[SG4] Ti2V2GeSi (P4mm, tetragonal), Hf_V, sublattice concentration 1/8: D(E) averaged from about 0.4 eV below to about 0.4 eV above EF = 0.647 states/eV per atom
[r²SCAN] Y6SiTe3S2 (C2/m, monoclinic): D(E) averaged from about 0.4 eV below to about 0.4 eV above EF = 0.366 states/eV per atom
[r²SCAN] LiLa2FeO6 (R-3), Ag substituting for Li, 1 in 4 (remark: not the ground state): calculated largest energy gap near the Fermi level = 0.424 eV, calculated electronic gap between occupied and empty levels = 0.037 eV
[GGA-PBEsol] AlGa2B3N6 (P31m, trigonal): density ρ = 4.644 g/cm^3, mean nearest-neighbor separation = 1.648 Å, unit-cell edge length a = 4.958 Å, c-axis length = 4.752 Å, average distance between Al and its 4 nearest neighbours = 1.824 Å, average distance between Ga and its 4 nearest neighbours = 1.873 Å
[HSE] Sr-Ca-Mg compound SrCa5Mg4 (P4/mmm, tetragonal), (110) facet, 8.4 Å thin film: D(E) averaged from about 0.2 eV below to about 0.2 eV above EF = 0.806 states/eV per atom
[r²SCAN] Hf-Al-Ga compound Hf2AlGa5 (Cmmm, orthorhombic): average distance between Al and its 12 nearest neighbours = 2.878 Å
[r²SCAN] MnWB4 (P21/m): D(E) averaged from about 0.4 eV below to about 0.4 eV above EF = 0.309 states/eV per atom, DOS spin polarization near EF = 23.24 %, maximum local spin moment = 2.902 Bohr magnetons
[GGA-PBEsol] calcium ruthenium zinc boride CaRu2Zn2B (P4/mmm, tetragonal), Cu_Ru, sublattice concentration 1/8: D(E) averaged from about 0.4 eV below to about 0.4 eV above EF = 0.523 states/eV per atom
[r²SCAN] Pt-Ag-Cu compound PtAgCu2 (I4/mmm, tetragonal), (100) facet, 6.0 Å thin film: electron work function = 4.89 eV
[HSE] Mg-Y compound Mg2Y3 (P4/mmm, tetragonal), (110) facet, 10.4 Å thin film: calculated VBM–CBM gap = 0.00 eV
[rVV10+U] plutonium(III) iodide (PuI3) (Cmcm, orthorhombic), freestanding sheet, 1-layer slab: ionization energy = 6.05 eV
[r²SCAN] Cu2CdIn2Se5 (Cm): V/N = 25.4 Å^3/atom
[mBEEF] Ti-Pd-Al compound Ti2Pd9Al (P4/mmm, tetragonal): D(E) averaged from about 0.4 eV below to about 0.4 eV above EF = 0.474 states/eV per atom
[r2SCAN+D3(BJ)] Ti2GaN (P63/mmc), In substituting for Ti, 1 in 16: substitution energy = 3.97 eV
[BEEF-vdW] MnFe2Si (Fm-3m): D(E) averaged from about 0.4 eV below to about 0.4 eV above EF = 0.798 states/eV per atom, DOS spin polarization near EF = 86.70 %, maximum local spin moment = 2.460 Bohr magnetons
[DFT-LDA] Ir-Co-Ni compound IrCo6Ni5 (Immm, orthorhombic), (001) facet, 5.2 Å thin film: electron work function = 4.58 eV